First-principles data

Formula; Space group; Functional; Mixing energy relative to BaPtTe and SrPtTe in the P63/mmc structure [meV/atom]
ordered Ba₀.₅Sr₀.₅PtTe; Imm2, no. 44; HSE06; 8.532